Pb2SnGe2Si [Cm] by r2SCAN => mass density 6.550 g cm⁻³, mean nearest-neighbour (NN) spacing 2.562 Å, length of lattice vector a 14.56 Å, cell length b 4.317 Å, c 6.293 Å, angle β between the conventional lattice vectors a and c 115.1 °
Al2SiTe [I-42d], Ge substituting for Al, 1 in 16 by r2SCAN+rVV10 (remark: doubtful) => net spin magnetic moment per cell 0.333 μB, largest single-site spin moment (m_max) 0.066 μB
Al12Ni [Im-3], neutral point defect Al(Ni), 52-atom cell, Ni-rich by HSE06 (remark: doubtful: it includes the strain energy of another functional's geometry) => defect formation enthalpy ΔHf 1.77 eV
RhCa2 [I4/mcm], (101) face, 9.2 Å film by HSE06 (remark: doubtful: it includes the strain energy of another functional's geometry) => surface energy 0.70 J m⁻²
RuCaP [P4/nmm], (101) face, 10.4 Å film by AM05 => average DOS within approximately ±0.2 eV of the Fermi level 0.699 states/eV per atom
CrNaSe2 [R3m], (11-20) face, 3.7 Å film by HSE06 => net magnetic moment μ 0.75 μB per atom
SnCuAg2Se4 [I-4], point defect Fe(Cu), 1 in 4 by r2SCAN => substitution energy E_sub -0.57 eV
Ir4Ti4Si3Ge [Pm] by PBEsol => average volume per atom 14.5 Å^3/atom
Ag3RbTe2 [P-3m1], neutral point defect V(Te), 36-atom cell, from the pure elements by PBEsol => defect formation enthalpy ΔHf 2.01 eV
α-MoTe2, point defect Ir(Mo), 1 in 8 by r2SCAN+rVV10 => substitution energy E_sub 1.61 eV
SnMoSe4 [Cm], neutral Mo vacancy, 36-atom cell, from the pure elements by PET-OMat-S (machine-learned potential) (remark: doubtful: it includes the strain energy of another functional's geometry) => defect formation enthalpy ΔHf 2.67 eV
Mg2TeCl2 [R-3m], point defect Bi(Te), 1 in 7 by sX-LDA => computed HOMO-LUMO energy gap ΔEHL 0.000 eV
Bi2CdCa2 [Cmc2_1] by MACE-MPA-0 (machine-learned potential) => Voigt–Reuss–Hill shear modulus 18.65 GPa, Young's modulus (Voigt–Reuss–Hill average) 47.40 GPa, Hill-averaged Poisson ratio 0.271, aggregate compressional wave velocity VP 3.023 km/s, S-wave velocity of the polycrystalline material 1.696 km/s, Debye temperature derived from elastic moduli 178.4 K
CuNi2Co7 [P3m1], point defect Pd(Ni) (site 2 of 2), 12.5% Pd by PBEsol => average DOS within approximately ±0.4 eV of the Fermi level 0.932 states/eV per atom, spin polarization P close to the Fermi level -57.55 %, net spin magnetic moment per cell 50.31 μB, largest single-site spin moment (m_max) 1.696 μB
Zn3Cd2S3Se2 [R3m] by SG4 (remark: doubtful: it includes the strain energy of another functional's geometry) => formation enthalpy -0.59 eV atom⁻¹
CrCsTe2 [R-3m], (11-20) face, 4.1 Å film by r2SCAN => mean nearest-neighbour (NN) spacing 2.964 Å, vertical distance between the film's topmost and bottommost nuclei 3.276 Å, shortest interatomic distance 2.652 Å
Mg15PTe16 [R3m] by TPSS => largest single-site spin moment (m_max) 0.279 μB
InCuGd [P-62m] by r2SCAN (remark: doubtful: it relaxed to a cell whose proportions differ from the given one's by over 8%; without LO-TO splitting) => top zone-centre optical mode 175 cm⁻¹
Al5Ni2Rh2Ir [R3m] by PBEsol => bulk modulus B 201 GPa
Cu2LuO4 [I4_1/a], neutral point defect V(Lu), 28-atom cell by r2SCAN => average DOS within approximately ±0.4 eV of the Fermi level 0.285 states/eV per atom, spin polarization P close to the Fermi level 19.01 %, net spin magnetic moment per cell 0.604 μB, largest single-site spin moment (m_max) 0.119 μB
HfSTe, nanosheet by r2SCAN => average electron effective mass 0.70 m0
Mg2Sr3 [P4/mbm], point defect La(Sr) (14-fold site), 1 in 24 by MS1 => average DOS within approximately ±0.4 eV of the Fermi level 1.051 states/eV per atom
CdTlRbSe2 [C2/m], (010) face, 8.8 Å film by HSE06 (remark: doubtful: it includes the strain energy of another functional's geometry) => surface energy 0.25 J m⁻²
InZnMoF6 [P312], neutral point defect V(F), 27-atom cell by PBEsol => largest single-site spin moment (m_max) 2.020 μB
MnScGe [P4/nmm] by BEEF-vdW => computed VBM–CBM gap 0.00 eV
AgAu3Cs4 [Pmm2], point defect Pd(Ag), 1 in 4 by PBEsol (remark: doubtful: this method may have relaxed the cell to another structure than the given one) => substitution energy E_sub 0.36 eV
Ti2ZrHfAs2 [I4mm], neutral point defect V(Hf), 30-atom cell by SOGGA11 => average DOS within approximately ±0.4 eV of the Fermi level 0.705 states/eV per atom
LiLuTe2 [P-3m1], (11-20) surface, 4.2 Å film by PBEsol => CBM depth below vacuum 4.03 eV
Ga6Cu5ScSi [P1], far pair by HSE06 (remark: doubtful: it includes the strain energy of another functional's geometry) => binding energy Eb of the defect pair (negative for attraction) -0.010 eV
SrRh6Sn3As [P-6m2], neutral Sr interstitial, 33-atom cell by r2SCAN => largest atomic shift in the host crystal 1.301 Å
Cu4Ca2GeAs3 [C222], point defect P(As) (4-fold site), 1 in 9 by LDA (remark: doubtful: it includes the strain energy of another functional's geometry) => substitution energy E_sub -0.09 eV
Al2ZnSe4 [I-42m], point defect Sn(Al), 1 in 10 by PBEsol => substitution energy E_sub 2.01 eV